Calculations on SnO₂ (P42/mnm) heavily doped with Bi to 1.1×10²¹ cm⁻³ (4.17% substitution of Sn) (periodically doped with neutral impurities, r2SCAN cell parameters from before doping, excluding SOC) with r2SCAN (remark: not checked against measurements; its carriers are neither clearly free nor bound) yield a VBM energy of the doped crystal relative to the pristine VBM, after alignment at the host cores of -0.021 eV, an unfolded weight at the valence band edge Ev of 99 %, a fraction of the valence band edge state on bismuth of 0.0 % and a valence-band-edge spin splitting ΔEv (minority − majority) of 0.015 eV.
Calculations on P6_3mc ZnO with a substitutional Nb_Zn concentration of 8.8×10²⁰ cm⁻³ (2.08% of Zn sites) (periodic array of neutral dopants, at the undoped r2SCAN lattice, site symmetry m, no spin-orbit coupling) with r2SCAN (remark: not checked against measurements; another form is close in energy, and other methods may prefer it) yield a VBM energy of the doped crystal relative to the pristine VBM, after alignment at the host cores of -0.013 eV, an unfolded weight at the valence band edge Ev of 86 %, a fraction of the valence band edge state on niobium of 0.1 %, a valence-band-edge spin splitting ΔEv (minority − majority) of 0.001 eV, a dopant-induced CB edge shift (host-core reference) of -0.038 eV and a Bloch character retained by the conduction band edge of 98 %.